Task: estimate the ωB97M-V without VV10//ωB97X-D3(BJ) result for gaseous Ir(allyl)(CO)3 (name: (allyl)tricarbonyliridium).
Answer: permanent dipole moment 1.83 D